DFT results

AgTaO2(SeO3) (space group Pbcm, orthorhombic) was studied in r2SCAN + spin-orbit coupling, where its r2SCAN gap with the coupling equals 2.42 eV.
K3NaCe3S8 (space group R-3m) was studied in r2SCAN + spin-orbit coupling, where its r2SCAN gap with the coupling equals 0.94 eV.
C10H18O4S2 (space group P21/c, monoclinic) was studied in r2SCAN + spin-orbit coupling, where its r2SCAN gap with the coupling equals 4.82 eV.
Zn4(C2O4)(PO4)2·2H2O (space group P21/c, monoclinic) was studied in r2SCAN + spin-orbit coupling, where its r2SCAN gap with the coupling equals 3.87 eV.